Relaxed structures from a DFT study of NF3 adsorbed on bare wurtzite ZnO(10-10)

They can include metastable forms and reference structures, such as a clean host or a free molecule. Learned potentials proposed many of the starting structures, and made any amorphous part.

A slab (F3NO64Zn64), relaxed in r2SCAN+rVV10 with the first 64 atoms held:
132
Lattice="12.9027 0 0 0 10.3924 0 0 0 26" pbc="T T F"
O 1.611 1.972 5
O 4.837 1.972 5
O 8.062 1.972 5
O 11.288 1.972 5
O 1.611 7.168 5
O 4.837 7.168 5
O 8.062 7.168 5
O 11.288 7.168 5
Zn 1.607 0.163 5.344
Zn 4.833 0.163 5.344
Zn 8.059 0.163 5.344
Zn 11.284 0.163 5.344
Zn 1.607 5.359 5.344
Zn 4.833 5.359 5.344
Zn 8.059 5.359 5.344
Zn 11.284 5.359 5.344
Zn 3.224 2.578 5.815
Zn 6.45 2.578 5.815
Zn 9.675 2.578 5.815
Zn 12.901 2.578 5.815
Zn 3.224 7.774 5.815
Zn 6.45 7.774 5.815
Zn 9.675 7.774 5.815
Zn 12.901 7.774 5.815
O 3.22 4.541 5.964
O 6.446 4.541 5.964
O 9.671 4.541 5.964
O 12.897 4.541 5.964
O 3.22 9.737 5.964
O 6.446 9.737 5.964
O 9.671 9.737 5.964
O 12.897 9.737 5.964
O 0.003 1.941 7.765
O 3.228 1.941 7.765
O 6.454 1.941 7.765
O 9.68 1.941 7.765
O 0.003 7.137 7.765
O 3.228 7.137 7.765
O 6.454 7.137 7.765
O 9.68 7.137 7.765
Zn -0.001 5.179 7.878
Zn 3.225 5.179 7.878
Zn 6.45 5.179 7.878
Zn 9.676 5.179 7.878
Zn -0.001 10.376 7.878
Zn 3.225 10.376 7.878
Zn 6.45 10.376 7.878
Zn 9.676 10.376 7.878
Zn 1.616 2.556 8.675
Zn 4.841 2.556 8.675
Zn 8.067 2.556 8.675
Zn 11.293 2.556 8.675
Zn 1.616 7.752 8.675
Zn 4.841 7.752 8.675
Zn 8.067 7.752 8.675
Zn 11.293 7.752 8.675
O 1.612 4.53 8.758
O 4.838 4.53 8.758
O 8.064 4.53 8.758
O 11.289 4.53 8.758
O 1.612 9.726 8.758
O 4.838 9.726 8.758
O 8.064 9.726 8.758
O 11.289 9.726 8.758
O 1.614 1.931 10.557
O 4.836 1.935 10.56
O 8.066 1.932 10.559
O 11.296 1.935 10.56
Zn 1.613 5.153 10.641
Zn 4.841 5.153 10.641
Zn 8.065 5.154 10.642
Zn 11.289 5.153 10.641
O 1.614 7.128 10.558
O 4.842 7.128 10.559
O 8.066 7.129 10.56
O 11.29 7.128 10.559
Zn 8.065 10.35 10.642
Zn 1.613 10.351 10.64
Zn 4.84 10.354 10.64
Zn 11.29 10.354 10.64
Zn 0.009 2.584 11.449
Zn 3.219 2.585 11.448
Zn 6.451 2.58 11.437
Zn 9.68 2.58 11.437
Zn 0.001 7.773 11.439
Zn 3.228 7.773 11.439
Zn 6.453 7.779 11.439
Zn 9.679 7.779 11.439
O -0.001 4.543 11.55
O 3.228 4.543 11.55
O 0 9.732 11.549
O 3.227 9.732 11.548
O 6.453 4.538 11.553
O 9.677 4.538 11.553
O 6.451 9.737 11.554
O 9.679 9.737 11.554
O 0 1.947 13.353
O 3.229 1.947 13.351
O 6.454 1.944 13.351
O 9.677 1.944 13.352
O 0.005 7.14 13.354
O 3.224 7.14 13.354
O 6.452 7.142 13.353
O 9.679 7.142 13.353
Zn 0.01 5.17 13.498
Zn 3.217 5.17 13.498
Zn 6.451 5.178 13.5
Zn 9.68 5.178 13.5
Zn 3.234 10.377 13.485
Zn 6.45 10.373 13.503
Zn 9.68 10.373 13.503
Zn 12.896 10.377 13.486
Zn 4.84 2.768 13.961
Zn 8.066 2.767 13.966
Zn 11.291 2.768 13.961
Zn 1.614 7.972 13.963
Zn 4.837 7.958 13.969
Zn 8.065 7.961 13.969
Zn 11.294 7.958 13.969
Zn 1.614 2.724 14.063
O 1.614 4.561 14.317
O 4.837 4.575 14.319
O 8.065 4.575 14.318
O 11.294 4.575 14.319
O 1.614 9.782 14.311
O 4.837 9.767 14.323
O 8.065 9.769 14.32
O 11.294 9.766 14.324
N 1.638 1.819 16.243
F 0.574 1.048 16.619
F 2.72 1.056 16.585
F 1.649 2.803 17.199

A slab (F3NO64Zn64), relaxed in r2SCAN+rVV10 with the first 64 atoms held:
132
Lattice="12.9027 0 0 0 10.3924 0 0 0 26" pbc="T T F"
O 1.611 1.972 5
O 4.837 1.972 5
O 8.062 1.972 5
O 11.288 1.972 5
O 1.611 7.168 5
O 4.837 7.168 5
O 8.062 7.168 5
O 11.288 7.168 5
Zn 1.607 0.163 5.344
Zn 4.833 0.163 5.344
Zn 8.059 0.163 5.344
Zn 11.284 0.163 5.344
Zn 1.607 5.359 5.344
Zn 4.833 5.359 5.344
Zn 8.059 5.359 5.344
Zn 11.284 5.359 5.344
Zn 3.224 2.578 5.815
Zn 6.45 2.578 5.815
Zn 9.675 2.578 5.815
Zn 12.901 2.578 5.815
Zn 3.224 7.774 5.815
Zn 6.45 7.774 5.815
Zn 9.675 7.774 5.815
Zn 12.901 7.774 5.815
O 3.22 4.541 5.964
O 6.446 4.541 5.964
O 9.671 4.541 5.964
O 12.897 4.541 5.964
O 3.22 9.737 5.964
O 6.446 9.737 5.964
O 9.671 9.737 5.964
O 12.897 9.737 5.964
O 0.003 1.941 7.765
O 3.228 1.941 7.765
O 6.454 1.941 7.765
O 9.68 1.941 7.765
O 0.003 7.137 7.765
O 3.228 7.137 7.765
O 6.454 7.137 7.765
O 9.68 7.137 7.765
Zn -0.001 5.179 7.878
Zn 3.225 5.179 7.878
Zn 6.45 5.179 7.878
Zn 9.676 5.179 7.878
Zn -0.001 10.376 7.878
Zn 3.225 10.376 7.878
Zn 6.45 10.376 7.878
Zn 9.676 10.376 7.878
Zn 1.616 2.556 8.675
Zn 4.841 2.556 8.675
Zn 8.067 2.556 8.675
Zn 11.293 2.556 8.675
Zn 1.616 7.752 8.675
Zn 4.841 7.752 8.675
Zn 8.067 7.752 8.675
Zn 11.293 7.752 8.675
O 1.612 4.53 8.758
O 4.838 4.53 8.758
O 8.064 4.53 8.758
O 11.289 4.53 8.758
O 1.612 9.726 8.758
O 4.838 9.726 8.758
O 8.064 9.726 8.758
O 11.289 9.726 8.758
O 1.614 1.932 10.559
O 4.836 1.934 10.56
O 8.064 1.933 10.559
O 11.293 1.934 10.559
Zn 1.614 5.153 10.642
Zn 4.841 5.154 10.641
Zn 8.065 5.154 10.642
Zn 11.289 5.154 10.641
O 1.615 7.128 10.558
O 4.842 7.128 10.559
O 8.066 7.129 10.56
O 11.29 7.128 10.559
Zn 1.613 10.351 10.64
Zn 4.84 10.353 10.64
Zn 8.065 10.351 10.642
Zn 11.29 10.353 10.64
Zn 0.005 2.584 11.445
Zn 3.221 2.584 11.448
Zn 6.449 2.581 11.44
Zn 9.678 2.581 11.437
Zn 0.001 7.774 11.439
Zn 3.228 7.773 11.438
Zn 6.454 7.779 11.44
Zn 9.679 7.78 11.44
O 3.228 4.542 11.549
O 0 9.732 11.55
O 3.227 9.732 11.548
O -0.001 4.542 11.55
O 6.453 4.539 11.554
O 9.678 4.539 11.555
O 6.452 9.737 11.554
O 9.679 9.737 11.555
O 12.893 1.944 13.349
O 3.229 1.946 13.353
O 6.449 1.947 13.355
O 9.675 1.946 13.352
O 0.005 7.141 13.354
O 3.226 7.139 13.353
O 6.454 7.143 13.353
O 9.679 7.144 13.353
Zn 0.012 5.172 13.499
Zn 3.221 5.17 13.497
Zn 6.452 5.179 13.501
Zn 9.68 5.18 13.501
Zn 3.234 10.376 13.487
Zn 6.451 10.376 13.502
Zn 9.681 10.375 13.503
Zn 12.899 10.374 13.49
Zn 1.607 2.721 14.04
Zn 4.836 2.77 13.972
Zn 8.062 2.767 13.967
Zn 11.287 2.774 13.96
Zn 1.616 7.969 13.962
Zn 4.839 7.958 13.969
Zn 8.066 7.965 13.97
Zn 11.294 7.959 13.97
O 1.617 4.559 14.312
O 4.839 4.578 14.322
O 8.066 4.575 14.319
O 11.294 4.58 14.322
O 1.616 9.779 14.31
O 4.838 9.767 14.321
O 8.066 9.773 14.32
O 11.293 9.767 14.325
N 1.569 2.143 16.339
F 1.237 0.939 16.88
F 2.808 2.395 16.884
F 0.756 3.014 17.016

A slab (F3NO64Zn64), relaxed in r2SCAN+rVV10 with the first 64 atoms held:
132
Lattice="12.9027 0 0 0 10.3924 0 0 0 26" pbc="T T F"
O 1.611 1.972 5
O 4.837 1.972 5
O 8.062 1.972 5
O 11.288 1.972 5
O 1.611 7.168 5
O 4.837 7.168 5
O 8.062 7.168 5
O 11.288 7.168 5
Zn 1.607 0.163 5.344
Zn 4.833 0.163 5.344
Zn 8.059 0.163 5.344
Zn 11.284 0.163 5.344
Zn 1.607 5.359 5.344
Zn 4.833 5.359 5.344
Zn 8.059 5.359 5.344
Zn 11.284 5.359 5.344
Zn 3.224 2.578 5.815
Zn 6.45 2.578 5.815
Zn 9.675 2.578 5.815
Zn 12.901 2.578 5.815
Zn 3.224 7.774 5.815
Zn 6.45 7.774 5.815
Zn 9.675 7.774 5.815
Zn 12.901 7.774 5.815
O 3.22 4.541 5.964
O 6.446 4.541 5.964
O 9.671 4.541 5.964
O 12.897 4.541 5.964
O 3.22 9.737 5.964
O 6.446 9.737 5.964
O 9.671 9.737 5.964
O 12.897 9.737 5.964
O 0.003 1.941 7.765
O 3.228 1.941 7.765
O 6.454 1.941 7.765
O 9.68 1.941 7.765
O 0.003 7.137 7.765
O 3.228 7.137 7.765
O 6.454 7.137 7.765
O 9.68 7.137 7.765
Zn -0.001 5.179 7.878
Zn 3.225 5.179 7.878
Zn 6.45 5.179 7.878
Zn 9.676 5.179 7.878
Zn -0.001 10.376 7.878
Zn 3.225 10.376 7.878
Zn 6.45 10.376 7.878
Zn 9.676 10.376 7.878
Zn 1.616 2.556 8.675
Zn 4.841 2.556 8.675
Zn 8.067 2.556 8.675
Zn 11.293 2.556 8.675
Zn 1.616 7.752 8.675
Zn 4.841 7.752 8.675
Zn 8.067 7.752 8.675
Zn 11.293 7.752 8.675
O 1.612 4.53 8.758
O 4.838 4.53 8.758
O 8.064 4.53 8.758
O 11.289 4.53 8.758
O 1.612 9.726 8.758
O 4.838 9.726 8.758
O 8.064 9.726 8.758
O 11.289 9.726 8.758
O 11.273 1.948 10.541
O 1.638 1.963 10.548
O 1.634 7.12 10.541
Zn 1.608 -0.001 10.612
Zn 4.868 0.004 10.616
O 8.09 1.949 10.598
O 4.808 1.981 10.606
Zn 4.845 5.144 10.632
Zn 11.252 5.147 10.62
Zn 1.639 5.164 10.612
O 4.827 7.121 10.567
O 8.066 7.127 10.568
O 11.288 7.117 10.565
Zn 8.076 10.361 10.649
Zn 11.254 10.376 10.617
Zn 8.073 5.144 10.653
Zn 0.002 2.593 11.423
Zn 0.027 7.745 11.436
Zn 3.21 7.808 11.446
Zn 6.445 7.771 11.449
O 12.893 9.687 11.418
Zn 6.46 2.581 11.475
O 0.02 4.57 11.524
Zn 9.683 7.774 11.463
O 6.451 9.737 11.546
O 3.236 9.764 11.486
Zn 3.175 2.562 11.577
Zn 9.722 2.552 11.563
O 3.211 4.545 11.6
O 6.447 4.545 11.562
O 9.678 4.521 11.57
O 9.68 9.737 11.577
O 12.871 1.826 13.162
Zn 12.67 5.298 13.301
Zn 12.755 10.257 13.29
O 6.442 1.956 13.4
Zn 3.449 5.336 13.369
O 6.442 7.119 13.369
O 9.676 7.072 13.363
O 0.066 7.2 13.36
O 3.175 7.227 13.35
Zn 3.306 10.32 13.379
Zn 9.7 0.006 13.544
O 3.14 1.945 13.493
O 9.801 1.972 13.492
Zn 6.486 5.144 13.519
Zn 9.68 5.084 13.54
Zn 6.466 10.374 13.496
Zn 4.793 2.717 14.045
Zn 8.116 2.686 14.029
Zn 4.838 7.94 14.015
Zn 8.079 7.934 13.968
Zn 11.282 7.873 14.014
O 1.581 9.965 14.21
Zn 11.55 2.66 14.312
O 8.061 4.511 14.348
O 11.327 4.537 14.323
O 4.838 4.552 14.322
O 8.072 9.747 14.297
O 11.285 9.686 14.332
O 4.85 9.762 14.313
Zn 1.603 8.043 14.394
Zn 1.457 1.64 14.455
O 1.558 4.706 14.578
F 0.192 2.338 15.694
N 1.367 4.883 15.731
F 1.801 6.994 15.912
F 2.532 4.449 16.443
